| Formula | Space group | Case | Method | Remark | Result |
|---|---|---|---|---|---|
| IGZO | P2/m | Mg-on-Zn substitution paired with a Si-on-Ga substitution, Ga and Zn ordered in rows, charge +1, atom: Mg with 5 O at 1.96 to 2.19 Å, part of the defect | PBEsol ΔSCF on r2SCAN geometries | such values missed their lab check, which had only other elements; the frozen core may make Mg's shifts 10 to 20% too large | core-level Mg 2p binding-energy shift (relative to Mg on Zn's site at charge 0) 0.51 eV |
| clean (0001) facet of Ru | - | HfCl4 adsorbed on a full inhibitor layer of 3-hexyne (bound by hexyne → C6H9* + ½ H2; 3.2 per nm²), less one molecule per cell,, 1.57 nm² cell, gas at 10 Pa | transition-state theory on r2SCAN+rVV10 | not checked against measurements; it binds more strongly between the inhibitors; rates may be too high at low temperature; with estimated vibrations | log10 of the equilibrium fractional coverage by the intact molecule, ignoring reactions (250 °C) -9.2 |
| a-InGaO (In:Ga = 1:1) | - | In atom (with a share of the trapped electrons; neighbours O at 2.11, 2.16, 2.24, 2.25 and 2.28 Å; nearest metal In at 2.91 Å; 2.39 Å from the defect) at an O vacancy holding one H (charge -1; as H on metal; the missing O was bonded to 3 In and 1 Ga; nearest metals In at 2.0 Å, Ga at 2.1 Å, In at 2.2 Å, In at 2.4 Å and Ga at 3.2 Å) | r2SCAN ΔSCF | not checked against measurements; a learned potential made the glass; it may ionize in a larger cell; metals trap two of the electrons, and in HSE06 such forms are almost never as stable as charge +1; without the cell's charged background, about 0.2 eV higher per unit of positive charge | core-level In 3d binding-energy shift (relative to its element's mean in the defect-free film) -0.57 eV |
| disilicon dinitride oxide | Cmc21 | C-on-N substitution paired with H in an interstitial position, charge -1, spin 1/2, about C1 symmetry, nucleus: Si with 1 O at 1.64 Å, 2 N at 1.73 to 1.74 Å and 1 C at 1.77 Å, 2.21 Å from the atom with the most spin | DFT-HSE06 | this charge is never the stable one | net spin on the atom (in its Voronoi cell) 0.002 electrons; net s spin on the atom (in its PAW sphere) 0.001 electrons |
| a-Al2O3 (7.2 OH/nm²) | - | reaction O-H* + AlMe3 → O-AlMe2* + CH4 (AlMe3 = trimethylaluminium) at a full inhibitor layer of acetic acid (bound by AcOH + OH* → C2H3O2* + H2O; 5.4 per nm²), less one molecule per cell,, 1.11 nm² cell, gas at 10 Pa | transition-state theory on optB88-vdW//r2SCAN+rVV10 | not checked against measurements; one patch of a glass that a learned potential made; the reference layer relaxed to a lower form; the slab has a lower form; with estimated vibrations | Arrhenius activation energy of desorption of the gaseous product (250 °C) 0.06 eV; log10 of the rate constant of desorption of the gaseous product in s⁻¹ (250 °C) 12.5 |
| elementary step CH2NH2* → CH2* + NH2* on RhAl(110) with mixed Al/Rh termination | - | - | RPBE//rev-vdW-DF2 | not checked against measurements | reaction energy (each species adsorbed separately) 0.27 eV |
| (110) surface of NiF2 | - | reaction Ni(acac)* + F* + Sn(acac)2(g) → Ni(acac)2* + SnF(acac)(g) at a top Ni atom (originally bonded to 5 F), 1.20 nm² cell | HSE06-D3(BJ)//r2SCAN+rVV10 | not checked against measurements; crowded by its periodic images | reaction energy of the ligand's uptake 0.42 eV |
| hafnium nitride | Fm-3m | randomly distributed substitutional W on Hf sites, 2.9 per 100 lattice sites, or 6% of the Hf sites | r2SCAN on PBEsol geometries | - | rough share of the projected density of states at the Fermi level (on Hf) 73 %; rough share of the projected density of states at the Fermi level (on N) 17 %; rough share of the projected density of states at the Fermi level (on W) 10 % |
| perovskite SrTiO3 supercell of 4 formula units with 1 Ti replaced by Y and 1 H added interstitially | - | lowest arrangement found, stress-free, space group P1, pseudocubic axes a ≤ b ≤ c | DFT (LDA) | not checked against measurements; omits the quantum motion that keeps real SrTiO3 non-polar; includes local shifts around the defects | mean polar displacement of Ti along a 0.004 Å; mean polar displacement of Ti along b 0.009 Å; mean polar displacement of Ti along c 0.129 Å |
| gaseous CuCl(CNMe)⁻ | - | doublet, anion of: chloro(methyl isocyanide)copper | ωB97X-D3(BJ) | - | Hirshfeld charge on the Cu atom 0.15 e; Hirshfeld charge on the Cl atom -0.56 e; Hirshfeld charge on the methyl isocyanide ligand -0.59 e; Hirshfeld spin population on the Cu atom 0.16; Hirshfeld spin population on the Cl atom 0.01; Hirshfeld spin population on the methyl isocyanide ligand 0.83 |
| bare RuAl (110) substrate | - | surface Ru atom (bonded to 6 Al and 4 Ru, and to Si of the adsorbate; 0.1 Å above the adsorbate-free surface's top heavy atom; one of 2 alike) beside reacted SiCl2 (split into ClSi (on Al and Ru) and Cl (on Al and Ru)), coverage 1.00 per nm² | r2SCAN ΔSCF on r2SCAN+rVV10 geometries | its lab check passed, but had no case like this; other products may be lower | core-level Ru 3d5/2 binding-energy shift (relative to the substrate's own line) 0.15 eV; initial-state part of the Ru 3d5/2 shift (relative to the substrate's own line) 0.13 eV; final-state (screening) part of the Ru 3d5/2 shift (relative to the substrate's own line) 0.02 eV |
| YNiGa2 | Cmcm | r2SCAN structure, axes a < c < b | PBEsol + Boltzmann transport with a constant mean free path | not checked against measurements | transverse orbital magnetoresistance Δρ/ρ (averaged over three axes, with field times mean free path at 100 T nm) 0.98 %; transverse orbital magnetoresistance Δρ/ρ (averaged over three axes, with field times mean free path at 1000 T nm) 24 %; longitudinal orbital magnetoresistance Δρ/ρ (averaged over three axes, with field times mean free path at 100 T nm) 0.27 %; longitudinal orbital magnetoresistance Δρ/ρ (averaged over three axes, with field times mean free path at 1000 T nm) 7.2 % |
| amorphous 2:1:1 indium-gallium-zinc oxide | - | nearest metal to an H on metal at an O vacancy holding one H (charge -1; with two electrons trapped on metals) | HSE06 ΔSCF on r2SCAN geometries | not checked against measurements; a learned potential made the glass; most sites may ionize in a larger cell; some sites include a lasting rearrangement of the glass; most sites are probably less stable than at charge +1 | scatter (1σ) of the core-level In 3d binding-energy shift (over 4 sites where that is In) 0.22 eV; scatter (1σ) of the core-level Zn 2p binding-energy shift (over 6 sites where that is Zn) 0.16 eV |
| amorphous Si3N4 with 4.3 NH2 and 4.3 NH per nm² | - | Cl atom (in Cl3Hf; bonded to Hf; one of 3 alike) of the adsorbed product of the step N-H* + HfCl4 → N-HfCl3* + HCl, coverage 0.86 per nm² | r2SCAN ΔSCF on r2SCAN+rVV10 geometries | its lab check passed, but had no case like this; one small patch, and a learned potential made the glass; the surface is metastable, as it has a lower form; the product may have lower forms | core-level Cl 2p3/2 binding energy (from the vacuum level of the adsorbate-free surface, calibrated to one measured line) 202.62 eV |
| borophosphosilicate glass with three B and two P to 14 Si (modelled as Si28B6P4O75) | - | reaction Si-O + NH3 → Si-NH2 + H-O of one molecule with one Si-O bond, mean over 3 typical bonds | PBE0-D3(BJ) on r2SCAN+rVV10 geometries | barely checked against measurements; the glass is a bond-switching model; probably about 0.2 eV too low, to judge by coupled cluster on molecules; at some sites a higher saddle may lie on the way | transition-state energy (relative to the free gas and the empty glass) 1.76 eV |
| uncovered (110) face of tungsten | - | C atom (bonded to 3 C) of intact adsorbed Ru(EtCp)2, coverage 0.88 per nm² | RPBE ΔSCF on r2SCAN+rVV10 geometries | its lab check passed, but had no case like this; partly dissociated, with a bond stretched by over 18% | core-level C 1s binding energy (from the Fermi level, calibrated to one measured line) 283.85 eV |
| V3B4 | Immm | r2SCAN structure, axes a < b < c | r2SCAN + Boltzmann transport with a constant mean free path | this method missed its lab check | apparent carrier density from the size of the mean Hall coefficient at 295 K 4.39 ×10²² cm⁻³; Hall mobility at 295 K per nm of mean free path 1.52 cm²/(V s) |
| gas-phase dissociative ionization e⁻ + Ir(hfac)(CO)2 → Ir(CO)2 + hfac⁺ (rearranged) + 2 e⁻ | - | hfac: hexafluoroacetylacetonato | PBE0-D3(BJ)//ωB97X-D3(BJ) | not checked against measurements | thermochemical threshold energy at 0 K 14.74 eV |
| a-SiO2 (4.1 OH/nm²) | - | reaction O-H* + Hf(NO3)4 → O-Hf(NO3)3* + HNO3 at a full inhibitor layer of acetic acid (bound by AcOH + OH* → C2H3O2* + H2O; 3.4 per nm²), 1.45 nm² cell | r2SCAN+rVV10 | one patch of a glass that a learned potential made; the slab has a lower form | Bader charge of the reacting H atom at the transition state 0.66 e; Bader charge of the reacting Hf atom at the transition state 2.73 e |
| gaseous CBr3I | - | name: tribromoiodomethane | ωB97M-V without VV10//ωB97X-D3(BJ) | - | dipole moment 0.33 D |
| one Zn atom on free-standing monolayer 1H-WS2 with O in place of one S of the upper face | - | - | HSE06+rVV10 on r2SCAN+rVV10 geometries | not checked against measurements | barrier to pass through the sheet from where it lands (from above) 6.17 eV; barrier to pass through the sheet from where it lands (from below) 6.06 eV |
| amorphous 5:1:6 indium-gallium-zinc oxide | - | O atom (neighbours Zn at 2.00 Å (which has 3 O), In at 2.09 Å (5 O), Zn at 2.17 Å (5 O), Zn at 2.19 Å (4 O); 2.9 Å from the defect) at an O vacancy (charge 0; the missing O was bonded to 2 In and 2 Zn; nearest metals In at 1.6 Å, Zn at 1.8 Å, Zn at 2.1 Å, In at 2.3 Å and Ga at 3.7 Å), 1 eV broadening, energy scale calibrated to ZnO's measured peak | r2SCAN with a full core hole | not checked against measurements; a learned potential made the glass | peak cross-section of the O K-edge absorption (1st of 5 peaks) 0.75 Mb; peak cross-section of the O K-edge absorption (2nd of 5 peaks) 0.92 Mb; peak cross-section of the O K-edge absorption (3rd of 5 peaks) 0.63 Mb; peak cross-section of the O K-edge absorption (4th of 5 peaks) 0.36 Mb; peak cross-section of the O K-edge absorption (5th of 5 peaks) 0.43 Mb |
| a-InGaO (In:Ga = 3:1) | - | O atom (bonded to 2 In and 1 Ga; to 3 In and 1 Ga without the defect; 2.84 Å from the defect) at an O vacancy holding one H (charge -1; as H on metal; the missing O was bonded to 2 In and 1 Ga; nearest metals In at 2.0 Å, In at 2.0 Å, In at 3.4 Å, In at 3.4 Å and In at 3.5 Å) | LAK on r2SCAN geometries | such values missed their lab check; a learned potential made the glass; metals trap two of the electrons, and in HSE06 such forms are almost never as stable as charge +1 | quadrupole coupling C_Q of ¹⁷O 4.31 MHz |
| Zr4Al3 | P6/mmm | Zr interstitial, having pushed one Al off its site | r2SCAN + defect scattering theory | not checked against measurements; less reliable, as a host atom has left its site | residual resistivity in the dilute limit (averaged over directions) 89.8 μΩ cm per at.%; residual resistivity in the dilute limit (along a) 115 μΩ cm per at.%; residual resistivity in the dilute limit (along c) 39.8 μΩ cm per at.% |